Calculated properties

[PBEsol] Sn4Pd6Sr (11-20) surface (space group #187): work function = 4.06 eV
[r2SCAN] BaNb7O9 (space group P4/mmm): resistivity at 300 K of a square wire 8 nm wide in r2SCAN, with any correction for spin-orbit coupling = 47.3 μΩ cm, Drude lifetime of the electrons at 300 K in r2SCAN, with any correction for spin-orbit coupling = 15.8 fs, phonon-limited resistivity at 77 K by Ziman's formula in r2SCAN, with any correction for spin-orbit coupling = 3.21 μΩ cm, plasma energy in r2SCAN = 2.96 eV, rise of the phonon-limited resistivity with temperature at 300 K in r2SCAN, with any correction for spin-orbit coupling = 0.413 % per K, ratio of the highest to the lowest resistivity by direction in r2SCAN, with any correction for spin-orbit coupling = 4.08
[r2SCAN+rVV10] Mo6NdSe4S4 (space group #146), no spin: density = 6.59 g/cm³, states at Fermi level = 0.451 per eV per atom
[r2SCAN+rVV10] ReCrO4 (space group #12): transmittance of daylight through a film 10 nm thick = 57 %, plasmonic quality −ε1/ε2 at 633 nm = 0.00, reflectance at 633 nm = 34 %, contrast of the reflectance between polarisations at 633 nm = 25 points, redness a* less yellowness b* = -4.9
[r2SCAN0] TlBH4 (space group P42/nmc): formation energy = -0.09 eV per atom
[r2SCAN+rVV10] Ag2BaGeTe4 (space group #23): bulk modulus = 30 GPa
[r2SCAN+U] TaFeSr2O6 (space group #14) (remark: without scattering by spins): lattice thermal conductivity along a at 300 K by the Boltzmann equation in r2SCAN+U = 3.37 W/(m K), lattice thermal conductivity along b at 300 K by the Boltzmann equation in r2SCAN+U = 3.63 W/(m K), lattice thermal conductivity along c at 300 K by the Boltzmann equation in r2SCAN+U = 3.07 W/(m K), lattice thermal conductivity in its best direction at 300 K by the Boltzmann equation in r2SCAN+U = 3.63 W/(m K), mean lattice thermal conductivity with one isotope of each element at 300 K by the Boltzmann equation in r2SCAN+U = 3.28 W/(m K)
[G₀W₀@r2SCAN, with spin-orbit coupling where it matters, averaged at 300 K, over all directions] In2CaP2 (space group #194): mean hole mass by G0W0 = 0.244 mₑ
[r2SCAN+rVV10] MgAg2GeTe4 (space group #121): formation energy = -0.28 eV per atom
[AMSET without the carriers' screening of phonons (r2SCAN's bands fitted to HSE06's, with spin-orbit coupling)] Pb2CaO3 (space group #62): mobility of holes at 600 K by AMSET = 1 cm²/(V s), peak power factor with holes at 600 K by AMSET = 2.6 μW/(cm K²), Seebeck coefficient with 10¹⁹ holes per cm³ at 600 K by AMSET = 483 μV/K, peak figure of merit with holes at 600 K for an assumed lattice = 0.14, mobility of holes at 600 K by AMSET along the second-best axis = 1 cm²/(V s), rate at which polar phonons scatter holes in the pure crystal at 600 K = 577.5 per ps
[r2SCAN] VMn2O5 (space group #62): mean linear thermal expansion at 300 K in the full quasi-harmonic approximation by r2SCAN = 5.2 10⁻⁶/K, share of the positive part of the expansion at 300 K that modes with a negative Grüneisen parameter cancel, by r2SCAN = 15 %
[r2SCAN] Al3Sr2Ge (space group #187): formation energy = -0.40 eV per atom
[r2SCANh] Al4CdP4Se (space group #8): electronic permittivity = 6.96, lowest optical vibration at Γ = 60 cm⁻¹, highest vibration at Γ, with the longitudinal shift = 498 cm⁻¹
[DD-r2SCANH with spin-orbit coupling] ZnCd4Te5 (space group #160): computed band gap = 1.56 eV [expt.: Cd0.8Zn0.2Te (alloy, F-43m): optical gap = 1.57 eV (300 K, transmission cut-on energy, optical transmission)]
[Boltzmann equation in r2SCAN+U] Fe4CoZnO8 (space group #160), temperature: 300, grain: 50: mean width of the phonons, as a share of their frequency, at 300 K by the Boltzmann equation in r2SCAN+U = 1.89 %, share of the lattice thermal conductivity that is tunnelling between modes at 300 K by the Boltzmann equation in r2SCAN+U = 2.91 %
[r2SCAN] Zr2PS (space group #160): root-mean-square Fermi velocity = 4.29 10⁵ m/s, plasma frequency along a = 4.02 eV, plasma frequency along b = 4.02 eV, plasma frequency along c = 4.63 eV